DFT (r2SCAN) gives monoclinic AsSc₅Te₅ (0 1 0) [C2/m, No. 12] a surface formation energy of 0.35 J m⁻².